Task: estimate the DFT-r2SCAN result for interstitial gold in zinc orthostannate [P4₁22] (remark: the guest may have taken a host atom's site; this charge state isn't settled).
Answer: distance from the Au atom to its nearest neighbour, O (charge +3) 2.01 Å